Simulation summary

1. SnInHf4 in Cmmm, orthorhombic: r²SCAN density of states at the Fermi energy including spin-orbit interaction 0.74 per eV per atom
2. SnGaS2 in I4/mcm, tetragonal: HSE calculated electronic band gap 0.00 eV